| crystal | symmetry | functional | elastic stiffness constant C44 [GPa] | elastic stiffness constant C55 [GPa] | elastic stiffness constant C66 [GPa] | elastic stiffness constant C15 [GPa] | elastic stiffness constant C25 [GPa] | elastic stiffness constant C35 [GPa] |
|---|---|---|---|---|---|---|---|---|
| Ga2AlVO6 | C2/c | r2SCAN+U | 106 | 83.7 | 56.5 | 8.2 | 32.7 | -10.1 |